With r2SCAN, we obtain for neutral antisite Sc on the Mg sublattice in MgScCu₄ in F-43m, #216 (48-atom simulation cell, with respect to the elemental phases) an E_form of 0.21 eV.

With SOGGA, we obtain for a neutral Pd vacancy (site 5 of 5) in CrPd₁₄Te in P4/mmm, #123 (32-atom simulation cell, with respect to the elemental phases) (remark: doubtful: it includes the strain energy of another functional's geometry) an E_form of 1.49 eV.

Calculations on neutral antisite Cu on the Mo sublattice (next to 9 Al and 3 Cu) in Mo₂CuAl₉ in P312, #149 (36-atom simulation cell, with respect to the elemental phases) with MACE-MPA-0 (machine-learned potential) yield an E_form of 1.02 eV.

Calculations on the neutral O interstitial in Sc₅As₄Se in Immm, #71 (30-atom simulation cell, with respect to the elemental phases) with HSE06 (remark: doubtful: it includes the strain energy of another functional's geometry) yield an E_form of -2.07 eV.

With PBEsol, we obtain for a neutral Al vacancy in Zr₂V₃Al in R-3m, #166 (24-atom simulation cell, with respect to the elemental phases) an E_form of 3.72 eV.

Calculations on a neutral Co-on-Al antisite in Mn2IrRhCo2Al2 in P-4m2 (32-atom cell, from the pure elements) with BEEF-vdW (remark: doubtful: it includes the strain energy of another functional's geometry) yield an E_form of 2.32 eV.

Calculations on a neutral Al-on-Y antisite in Y2Cu4GaAl3 in P-4m2 (30-atom cell, from the pure elements) with PBEsol yield an E_form of 2.94 eV.

Calculations on a neutral Ti vacancy in TiMnO4 in P2/c (24-atom cell, from the pure elements) with BEEF-vdW (remark: not the ground state; doubtful: it includes the strain energy of another functional's geometry) yield an E_form of 11.54 eV.

With HSE06, we obtain for a neutral Al vacancy (site 4 of 7) in Hf₅Al₁₁ in P4mm, #99 (Hf-rich case, periodic cell with 32 atoms) (remark: doubtful: it includes the strain energy of another functional's geometry) an E_form of 1.25 eV.

Calculations on the neutral B interstitial in ScPtGa in P-6m2, #187 (36-atom simulation cell, with respect to the elemental phases) with HSE06 (remark: doubtful: it includes the strain energy of another functional's geometry) yield an E_form of -0.29 eV.

With PET-OMAD-S (machine-learned potential), we obtain for a neutral Sc vacancy (3-fold site) in Sc₃Si in Pnma, #62 (Sc-rich case, periodic cell with 32 atoms) an E_form of 2.14 eV.

With r2SCAN+SOC, we obtain for a neutral Al vacancy (13-fold site) in LaIr₂CoAl₄ in R-3m, #166 (32-atom simulation cell, with respect to the elemental phases) an E_form of 3.73 eV.

With r2SCAN+rVV10, we obtain for a neutral In vacancy (site 2 of 4) in ordered In₀.₅Ga₀.₅S₀.₁₂₅Se₀.₈₇₅ in Cm, #8 (48-atom simulation cell, with respect to the elemental phases) (remark: doubtful: it includes the strain energy of another functional's geometry) an E_form of 2.54 eV.

Calculations on a neutral Se vacancy (site 6 of 7) in ordered W₀.₇₅Mo₀.₂₅S₀.₂₅Se₁.₇₅ in Pm, #6 (24-atom simulation cell, with respect to the elemental phases) with SevenNet-0 (machine-learned potential) (remark: doubtful: it includes the strain energy of another functional's geometry) yield an E_form of 2.60 eV.

With HSE06, we obtain for a neutral F vacancy (site 3 of 3) in CaCoF5 in C2/c (28-atom cell, from the pure elements) (remark: not the ground state; doubtful: it includes the strain energy of another functional's geometry) an E_form of 2.83 eV.

With r2SCAN, we obtain for a neutral native Te interstitial in SnGe₅Te₆ in Cm, #8 (36-atom simulation cell, with respect to the elemental phases) an E_form of 2.44 eV.